{"formula": "3C-carborundum", "sg": "F4̄3m", "case": "complex formed by a Si vacancy and a P dopant on a Si site (VSi–PSi), polytype 3C, defect charge -1, total spin 1, point group close to Cs", "xc": "DD-PBE0 on HSE06 geometries", "net spin on all the C atoms [electrons]": 1.90, "net spin on all the P atoms [electrons]": 0.00, "net spin on all the Si atoms [electrons]": 0.10}
{"formula": "diffusion of the Al vacancy along the coincidence interface of NiAl(110) with N-terminated wurtzite AlN(000-1)", "case": "commensurate 8:11 interface supercell, rotated 12.4°, AlN strained 3.7%/-2.7%", "xc": "RPBE", "remark": "the same calculation in r2SCAN missed its lab check; an idealized interface", "segregation energy from the same defect in bulk NiAl (negative if bound) [eV]": -1.50}
{"formula": "gas-phase oxidative-addition pathway from Mo(CH₂CHCHCH₂)₂ + H₂O to MoH(CH₂CHCHCH₂)₂(OH)", "xc": "PW6B95-D3(BJ)//ωB97X-D3(BJ)", "remark": "the same calculation in ωB97M-V missed its lab check on transition metals' reaction enthalpies", "reaction enthalpy at 298 K [kJ/mol]": -107.8}
{"formula": "gaseous GaMeBr", "case": "name: bromo(methyl)gallium", "xc": "binary-encounter-Bethe (BEB) theory on G0W0 levels//ωB97X-D3(BJ)", "remark": "not checked against measurements", "electron-impact ionization rate coefficient (Maxwellian electrons, kT = 2 eV) [m³/s]": 5.3e-16, "electron-impact ionization rate coefficient (Maxwellian electrons, kT = 3 eV) [m³/s]": 3.6e-15, "electron-impact ionization rate coefficient (Maxwellian electrons, kT = 5 eV) [m³/s]": 2e-14, "electron-impact ionization rate coefficient (Maxwellian electrons, kT = 10 eV) [m³/s]": 9e-14}